Calculated properties

The reaction O-AlMeCl* + NH3 → O-AlCl(NH2)* + CH4 (co-reactant's ligand exchange; following O-H* + AlMe2Cl → O-AlMeCl* + CH4; the grafted Al is bonded to one O and one OH of the surface) on α-cristobalite SiO2(101) with 4.9 single silanols per nm² (1.63 nm² cell) was studied in r2SCAN+rVV10 (remark: the saddle covers only part of the step), where its Bader charge of the reacting O atom at the transition state equals -1.55 e, its Bader charge of the reacting Al atom at the transition state equals 2.53 e, its Bader charge of the reacting C atom at the transition state equals -0.69 e and its Bader charge of the reacting N atom at the transition state equals -1.40 e.